Calculated properties

According to r2SCAN+rVV10, Hf incorporated on the Zr sublattice (Hf_Zr) (16-fold site) in Zr4CuN2 (No. 11) (1-in-16 replacement) has an electronic DOS in a window of about ±0.4 eV centered on the Fermi energy of 0.459 states/eV per atom.
At the HSE06 level, Si incorporated on the In sublattice (Si_In) (site 1 of 2) in super-Cmcm indium monoantimonide (1-in-12 replacement) shows an electronic DOS in a window of about ±0.4 eV centered on the Fermi energy of 0.357 states/eV per atom.
At the PBEsol level, BaSrPtZn (No. 160) shows an electronic DOS in a window of about ±0.4 eV centered on the Fermi energy of 0.724 states/eV per atom.
According to HSE06, Sb incorporated on the Mo sublattice (Sb_Mo) in vanadyl molybdate (VMoO5) (No. 85) (1-in-4 replacement) has an electronic DOS in a window of about ±0.4 eV centered on the Fermi energy of 0.138 states/eV per atom, an electron spin polarization in an energy window around E_F of 100 %, a net μ_spin per cell of 3 Bohr magnetons and a maximum local spin moment of 0.572 Bohr magnetons.